Calculated properties

Formula & Symmetry & System & Method & Lowest q = 0 optical phonon frequency ν$_{opt}$ (minus sign if imaginary) [cm^-1] \\
\hline
InAlPSb & P3m1 & - & PET-MAD-S 1.6 (machine-learned potential) & 50.69 \\
ScCuSTe & Pmm2, orthorhombic & -3% uniaxial deformation along [001] & PET-OMat-S (machine-learned potential) & 80.81 \\
Sn$_3$GeSi$_2$ & P3m1, trigonal & - & GFN1-xTB (tight binding) & 24.45 \\
ZnHgSeTe & R3m & - & PBE+D3 & -45.46 \\
MgHfP2 & R-3m & - & PET-OMAD-S (machine-learned potential) & 134.4 \\
PbGe$_3$ & R3m, rhombohedral & - & DFT (LDA) & 44.08 \\
Al$_4$C$_2$Si & R3m, rhombohedral & - & PET-OMat-S (machine-learned potential) & 90.21 \\
NbBGe$_2$ & P3m1, trigonal & constrained to the VBGe$_2$ lattice & DFT-PBEsol & 164.3 \\